{"formula": "Zr3Nb3Ir2", "sg": "Pmm2", "xc": "SevenNet-0 (machine-learned potential)", "lowest optical phonon at the zone centre (negative if imaginary) [cm⁻¹]": 69.00}
{"formula": "Cs2KCdF6", "sg": "C2/m", "xc": "r2SCAN", "remark": "doubtful", "lowest optical phonon at the zone centre (negative if imaginary) [cm⁻¹]": 31.55}
{"formula": "orthorhombic Fe1 Mo3 V4", "sg": "Fmmm, no. 69", "xc": "HSE06", "lowest optical phonon at the zone centre (negative if imaginary) [cm⁻¹]": 84.49}
{"formula": "Sn7C", "sg": "P-43m", "case": "+4.5% shear strain between [001] and [110]", "xc": "PBEsol", "lowest optical phonon at the zone centre (negative if imaginary) [cm⁻¹]": 33.45}
{"formula": "Ti4ZrN4", "sg": "I4/m", "case": "-4.5% biaxial strain in the (001) plane, other dimensions held", "xc": "r2SCAN", "lowest optical phonon at the zone centre (negative if imaginary) [cm⁻¹]": 207.9}
{"formula": "tetragonal Cd2 Ge1 Te4", "sg": "I-4, no. 82", "case": "on the lattice of Hg2GeTe4", "xc": "r2SCAN", "lowest optical phonon at the zone centre (negative if imaginary) [cm⁻¹]": 43.65}
{"formula": "tetragonal Ag1 La1 Mo2 O8", "sg": "I-4, no. 82", "xc": "SevenNet-l3i5 (machine-learned potential)", "lowest optical phonon at the zone centre (negative if imaginary) [cm⁻¹]": 60.08}
{"formula": "tetragonal Cl4 Cs2 Yb1", "sg": "I4/mmm, no. 139", "case": "-0.75% biaxial strain in the (001) plane", "xc": "r2SCAN", "lowest optical phonon at the zone centre (negative if imaginary) [cm⁻¹]": 39.60}